Simulation summary

Formula; Case; Method; Remark; C 1s binding energy (referenced to the vacuum level of the adsorbate-free surface, calibrated to one measured line) [eV]
α-cristobalite SiO2(101) with 4.9 single silanols per nm²; "C atom (in C6H16HfN2O; bonded to 2 H, N and C; one of 2 alike) of the adsorbed product of the step O-Hf(NEtMe)3* + O → O-HfO(NEtMe)2* + NEtMe (earlier: Hf(NEtMe)4 binds at O-H and loses NEtMe as HNEtMe), coverage 0.61 per nm²"; PBEsol ΔSCF on r²SCAN+rVV10 geometries; "its lab check passed, but had no case like this; the product may have lower forms"; 291.51
clean β-Si3N4(0001) surface; "C atom (bonded to 2 H, O and C; C-O 1.41 Å, C-C 1.51 Å; one of 2 alike) of intact adsorbed Si(OEt)4, surface coverage 0.67 nm⁻²"; PBEsol ΔSCF on r²SCAN+rVV10 geometries; "its lab check passed, but had no case like this; the surface is metastable, as it has a lower form; partly dissociated, with a bond stretched by over 18%"; 292.44